First-principles data

PdCuAu2 (space group P4/mmm); r2SCAN; N(E$_{F}$) 0.27 per eV per atom
Dy2Be2GeO7 (space group P-421m); r2SCAN; conduction-band effective mass 0.50 m0